Crystal; Space group; Functional; DOS at EF [per eV per atom]
ZrRu4Sn3; I4/mmm; r2SCAN; 0.23
tetragonal PaCuGeO; P4/nmm; r2SCAN; 0.22
rhombohedral Na₂TlHgCl₆; R3; r2SCAN+rVV10; 0.31
tetragonal Ti₃Mn₂Al; P4/mmm; r2SCAN; 0.43
rhombohedral Nd₅Fe₂B₆; R3̄m; r2SCAN; 0.41
SrMgTiPt2; I-4m2; r2SCAN; 0.78
Ca3ZnAl3; C2/m; r2SCAN; 0.54
ZrV6Ge6; P6/mmm; r2SCAN; 0.41
Cr2MnCo; F-43m; r2SCAN; 0.78
orthorhombic SrAlP; Pnma; r2SCAN; 0.050
orthorhombic BaNi₅P₂; Immm; r2SCAN; 0.70
cubic La₄Si₃; I4̄3d; r2SCAN; 0.029
cubic Na₃Sn₄Cl₁₂; Im3̄; r2SCAN+rVV10; 0.16
rhombohedral Ba₂Pt₆GaAl; R3̄m; r2SCAN; 0.18
hexagonal Ag₃Au₃Al₂; P6̄2m; r2SCAN; 0.23
triclinic Ir₄PdB₄; P1̄; r2SCAN; 0.33
Sr2CaRuO6; P21/c; r2SCAN; 0.47
NiZr6Br15; Im-3m; r2SCAN+rVV10; 0.41
tetragonal TaRuPt₂; P4/mmm; r2SCAN; 0.64
orthorhombic Y₃Cu₄Si₄; Immm; r2SCAN; 0.20
tetragonal SrPd₄Sn₂; I4/mcm; r2SCAN; 0.38
orthorhombic SrNiGa₃; Cmcm; r2SCAN; 0.31
Ti10ZnSb5; I422; r2SCAN; 0.82
tetragonal Sc₄HfNi₅; P4/mmm; r2SCAN; 0.69
hexagonal Mn₂GaN; P6₃/mmc; r2SCAN; 0.43
monoclinic Ca₄Au₂Bi₅; P2/m; r2SCAN+rVV10; 0.38
tetragonal YFeNiGe₂; I4̄m2; r2SCAN; 0.61
orthorhombic Y₃Ag₄Zn₄; Immm; r2SCAN; 0.61
tetragonal Pd₉AuSn₂; P4/mmm; r2SCAN; 0.73
tetragonal SrAm₃V₄O₁₆; P4̄m2; r2SCAN; 0.39
orthorhombic HfTi₂Mo; Immm; r2SCAN; 1.00
orthorhombic La₃Mg₂Ga; Cmmm; r2SCAN; 0.99